According to transition-state theory on optB88-vdW//r²SCAN+rVV10, the reaction Cl* + MoF6 → F* + MoF5Cl on chlorinated (-111) surface of monoclinic HfO2 with terminal and bridging Cl coverages of 2.3 and 6.9 nm⁻², respectively (in-plane cell area 1.31 nm², pressure of the gas 10 Pa) (remark: r2SCAN+rVV10 missed its lab check on sticking probabilities; includes the strain of a crowded layer; the saddle covers only part of the step) has a Arrhenius activation energy of the reaction from the adsorbed state (250 °C) of 0.92 eV, a log10 of the rate constant of the reaction from the adsorbed state in s⁻¹ (250 °C) of 1.5, a log10 of the reverse rate constant in s⁻¹ (250 °C) of 0.6 and a log10 of the reaction probability per collision (250 °C) of -11.2. According to r²SCAN+rVV10, the reaction [C6H6O3P]* + Ru(tmm)(CO)3 → [C6H6O3P]Ru(tmm)(CO)2* + CO (Ru(tmm)(CO)3 = tricarbonyl(trimethylenemethane)ruthenium) at a full inhibitor layer of phenylphosphonic acid (bound by PhPO3H2 + OH* → PC6H6O3* + H2O; 3.4 per nm²), less one molecule per cell, on amorphous SiO2 film surface with an areal OH density of 4.1/nm² (cell footprint 1.45 nm²) (remark: an unconfirmed saddle; one patch of a glass that a learned potential made; the slab has a lower form) has a Bader charge of the reacting O atom at the transition state of -1.52 e, a Bader charge of the reacting Ru atom at the transition state of 0.93 e and a Bader charge of the reacting C atom at the transition state of 1.10 e. At the transition-state theory on rev-vdW-DF2//r²SCAN+rVV10 level, the reaction NiCp2 → C10H9Ni* + H* (by C-H scission, with the H going to the surface's N; NiCp2 = bis(cyclopentadienyl)nickel) on bare TiN(100) (1.16 nm² cell, gas at 10 Pa) (remark: this method missed its lab check on sticking probabilities; a higher saddle may lie on the way; a lower path may exist; the adsorbed molecule has a nearly broken bond; with estimated vibrations) shows a log10 of the rate constant of the reaction from the adsorbed state in s⁻¹ (250 °C) of -1.6. At the transition-state theory on r²SCAN+rVV10 level, the reaction [C4H9S]* + TiBr4 → Br* + [C4H9S]TiBr3 at a full inhibitor layer of butanethiol (bound by BuSH → C4H9S* + ½ H2; 5.7 per nm²), less one molecule per cell, on clean (0001) surface of ruthenium (in-plane cell area 1.57 nm², pressure of the gas 10 Pa) (remark: not checked against measurements; from a constrained structure, not a true saddle; the adsorbed precursor is ionized, so this holds only at about one per cell; the products lie above the transition state; the top may be a constrained point on the way into the layer; with estimated vibrations) shows a Arrhenius activation energy of the reaction from the adsorbed state (400 °C) of 0.76 eV, a log10 of the prefactor of the reaction from the adsorbed state in s⁻¹ (400 °C) of 12.8 and a log10 of the rate constant of the reaction from the adsorbed state in s⁻¹ (400 °C) of 7.1.